| formula | space group | theory | remark | result |
|---|---|---|---|---|
| PbPtSe3 | Pnma | r2SCAN+rVV10 | - | ΔE vs. competing phases 49 meV/atom |
| AgMnSe2 | R3m | r2SCAN | - | ΔE vs. competing phases 30 meV/atom; DOS at the Fermi level 0.40 per eV per atom |
| Br5 Cu1 Hg1 Zn1 | C222 | r2SCAN+rVV10 | - | ΔE vs. competing phases 33 meV/atom |
| C3 Mo2 Ti2 | R-3m | r2SCAN | - | ΔE vs. competing phases 23 meV/atom; DOS at the Fermi level 0.46 per eV per atom |
| Al10 Li5 N20 Nb3 V2 | P2_1 | r2SCAN | - | ΔE vs. competing phases 37 meV/atom |
| H4 Li1 Pd3 | Pbam | r2SCAN | - | ΔE vs. competing phases 36 meV/atom; DOS at the Fermi level 0.16 per eV per atom |
| Ge1 Os2 Si2 | Pbcn | r2SCAN | - | ΔE vs. competing phases 46 meV/atom; E_coh per atom 6.18 eV atom⁻¹ |
| As3 B1 Ca2 Th3 | P6_3/mcm | r2SCAN | - | ΔE vs. competing phases 153 meV/atom; DOS at the Fermi level 0.78 per eV per atom |
| Be2 O3 Zn1 | Imm2 | r2SCAN | - | ΔE vs. competing phases 58 meV/atom |
| O2 Sc2 Te1 | P2_1/m | r2SCAN | - | ΔE vs. competing phases -9 meV/atom |
| In1 O4 W1 | Pmn2_1 | r2SCAN | with spin-orbit coupling | ΔE vs. competing phases 51 meV/atom |
| Cu1 Fe1 Li1 S4 Sn1 | I-4 | r2SCAN | - | ΔE vs. competing phases 27 meV/atom |